{"compound": "Al1 P1 Sb2 Te5", "space_group": "P3m1", "method": "r²SCAN+rVV10", "DOS within ~0.4 eV of E_F [states/eV per atom]": 0.349}
{"compound": "Co1 Ge1 Ni1 Si1", "space_group": "Pmc2₁", "system": "under uniaxial strain of -1.5% in the [100] direction", "method": "LDA", "average volume per atom [Å³/atom]": 12.0}